First-principles data

Compound  Symmetry  Theory  Result
ZnCo$_{5}$Sc$_{12}$  #71  DFT (r2SCAN)  n(Sc 3d) per atom summed over filled states 1.9; centre of gravity of the occupied Sc 3d states with respect to the Fermi energy -1.39 eV; n(Co 3d) per atom summed over filled states 8.0; centre of gravity of the occupied Co 3d states with respect to the Fermi energy -1.77 eV; n(Zn 3d) per atom summed over filled states 9.9; centre of gravity of the occupied Zn 3d states with respect to the Fermi energy -6.84 eV
Na₄ScNp₃N₈  No. 12  DFT (r2SCAN)  n(Sc 3d) per atom summed over filled states 1.3; centre of gravity of the occupied Sc 3d states with respect to the Fermi energy -3.03 eV; n(Np 6d) per atom summed over filled states 1.8; centre of gravity of the occupied Np 6d states with respect to the Fermi energy -3.90 eV; n(Np 5f) per atom summed over filled states 3.7; centre of gravity of the occupied Np 5f states with respect to the Fermi energy -2.03 eV
FePtCl$_{6}$·6H$_{2}$O  #2  r2SCAN+U+rVV10  n(Fe 3d) per atom summed over filled states 6.2; VBM-referenced center of mass of the occupied Fe 3d partial DOS -3.17 eV; n(Pt 5d) per atom summed over filled states 8.0; VBM-referenced center of mass of the occupied Pt 5d partial DOS -4.98 eV; n(O 2p) per atom summed over filled states 5.0; VBM-referenced center of mass of the occupied O 2p partial DOS -6.00 eV
ZnSnS$_{3}$O$_{12}$  #161  DFT (r2SCAN)  n(Zn 3d) per atom summed over filled states 10; VBM-referenced center of mass of the occupied Zn 3d partial DOS -3.29 eV; n(Sn 5s) per atom summed over filled states 0.6; VBM-referenced center of mass of the occupied Sn 5s partial DOS -9.33 eV; n(Sn 5p) per atom summed over filled states 1.0; VBM-referenced center of mass of the occupied Sn 5p partial DOS -7.01 eV
SnNiBa  #14  DFT (r2SCAN)  n(Ba 5p) per atom summed over filled states 6.0; centre of gravity of the occupied Ba 5p states with respect to the Fermi energy -13.82 eV; n(Ni 3d) per atom summed over filled states 9.0; centre of gravity of the occupied Ni 3d states with respect to the Fermi energy -1.58 eV; n(Sn 5s) per atom summed over filled states 1.6; centre of gravity of the occupied Sn 5s states with respect to the Fermi energy -7.36 eV
GaV$_{2}$Ta  #123  DFT (r2SCAN)  n(Ga 4p) per atom summed over filled states 2.6; centre of gravity of the occupied Ga 4p states with respect to the Fermi energy -3.10 eV
Mn2Fe5SiB2  P4/mbm  DFT (r2SCAN)  n(Mn 3d) per atom summed over filled states 5.6; centre of gravity of the occupied Mn 3d states with respect to the Fermi energy -3.22 eV; n(Fe 3d) per atom summed over filled states 6.9; centre of gravity of the occupied Fe 3d states with respect to the Fermi energy -2.58 eV; n(Si 3p) per atom summed over filled states 3.0; centre of gravity of the occupied Si 3p states with respect to the Fermi energy -4.94 eV
BiInPd$_{4}$  #12  DFT (r2SCAN)  n(Pd 4d) per atom summed over filled states 9.4; centre of gravity of the occupied Pd 4d states with respect to the Fermi energy -2.59 eV; n(In 5s) per atom summed over filled states 1.1; centre of gravity of the occupied In 5s states with respect to the Fermi energy -6.38 eV; n(In 5p) per atom summed over filled states 2.0; centre of gravity of the occupied In 5p states with respect to the Fermi energy -3.53 eV
UCa$_{2}$Cs$_{3}$Se$_{6}$  #12  r2SCAN+rVV10  n(Cs 5p) per atom summed over filled states 6.0; VBM-referenced center of mass of the occupied Cs 5p partial DOS -8.24 eV; n(U 6d) per atom summed over filled states 2.6; n(U 5f) per atom summed over filled states 2.8; VBM-referenced center of mass of the occupied U 5f partial DOS -0.55 eV; n(Se 4p) per atom summed over filled states 5.0
Ta$_{6}$GdCl$_{18}$  #148  r2SCAN+rVV10  n(Gd 5d) per atom summed over filled states 1.6; n(Gd 4f) per atom summed over filled states 7.1; VBM-referenced center of mass of the occupied Gd 4f partial DOS -5.78 eV; n(Ta 5d) per atom summed over filled states 3.5; VBM-referenced center of mass of the occupied Ta 5d partial DOS -3.42 eV; n(Cl 3p) per atom summed over filled states 5.3
Sr$_{3}$NaBr$_{7}$  #63  r2SCAN+rVV10  n(Br 4p) per atom summed over filled states 5.8; VBM-referenced center of mass of the occupied Br 4p partial DOS -1.52 eV
PuCe$_{3}$Rb$_{3}$S$_{8}$  #166  r2SCAN+rVV10  n(Pu 5f) per atom summed over filled states 5.2; centre of gravity of the occupied Pu 5f states with respect to the Fermi energy -0.98 eV; n(S 3p) per atom summed over filled states 4.7; centre of gravity of the occupied S 3p states with respect to the Fermi energy -2.60 eV
CrSc$_{6}$Sb$_{2}$  #189  DFT (r2SCAN)  n(Sb 5p) per atom summed over filled states 4.1; centre of gravity of the occupied Sb 5p states with respect to the Fermi energy -3.24 eV
C8H6MoO3  P21/c  r2SCAN+rVV10  n(O 2p) per atom summed over filled states 4.4; VBM-referenced center of mass of the occupied O 2p partial DOS -5.90 eV
Ga$_{3}$AgBa$_{4}$  #25  DFT (r2SCAN)  n(Ba 5p) per atom summed over filled states 6.0; centre of gravity of the occupied Ba 5p states with respect to the Fermi energy -14.26 eV; n(Ag 4d) per atom summed over filled states 9.8; centre of gravity of the occupied Ag 4d states with respect to the Fermi energy -5.04 eV; n(Ga 4s) per atom summed over filled states 1.5; centre of gravity of the occupied Ga 4s states with respect to the Fermi energy -5.91 eV
La3YAg2  Pmc21  DFT (r2SCAN)  n(Ag 4d) per atom summed over filled states 9.7; centre of gravity of the occupied Ag 4d states with respect to the Fermi energy -5.12 eV